Ti3Zn3O (Fd-3m)
functional: DFT-r2SCAN
Ti RMS displacement per axis at 0 K: 0.042 Å
Zn RMS displacement per axis at 0 K: 0.041 Å
O RMS displacement per axis at 0 K: 0.052 Å

CdCl2-type CoCl2 (R-3m)
functional: r2SCAN+U+rVV10
Co RMS displacement per axis at 0 K: 0.049 Å
Cl RMS displacement per axis at 0 K: 0.055 Å

Na5ErMo4O16 (I4_1/a)
functional: DFT-r2SCAN
Na RMS displacement per axis at 0 K: 0.067 Å
Er RMS displacement per axis at 0 K: 0.032 Å
Mo RMS displacement per axis at 0 K: 0.037 Å
O RMS displacement per axis at 0 K: 0.063 Å

antiperovskite Li3OBr
functional: DFT-r2SCAN
Li RMS displacement per axis at 0 K: 0.091 Å
O RMS displacement per axis at 0 K: 0.059 Å
Br RMS displacement per axis at 0 K: 0.046 Å

Li8SiO6 (P6_3cm)
functional: DFT-r2SCAN
Li RMS displacement per axis at 0 K: 0.078 Å
Si RMS displacement per axis at 0 K: 0.041 Å
O RMS displacement per axis at 0 K: 0.056 Å

NaHoP2O7 (P2_1/c)
functional: DFT-r2SCAN
Na RMS displacement per axis at 0 K: 0.070 Å
Ho RMS displacement per axis at 0 K: 0.033 Å
P RMS displacement per axis at 0 K: 0.041 Å
O RMS displacement per axis at 0 K: 0.062 Å

Ba8Te4Se3S (R-3m)
functional: r2SCAN+rVV10
Ba RMS displacement per axis at 0 K: 0.041 Å
Te RMS displacement per axis at 0 K: 0.042 Å
Se RMS displacement per axis at 0 K: 0.047 Å
S RMS displacement per axis at 0 K: 0.060 Å

CuAuSe2S2 (P21/m)
functional: DFT-r2SCAN
Cu RMS displacement per axis at 0 K: 0.052 Å
Au RMS displacement per axis at 0 K: 0.033 Å
Se RMS displacement per axis at 0 K: 0.043 Å
S RMS displacement per axis at 0 K: 0.052 Å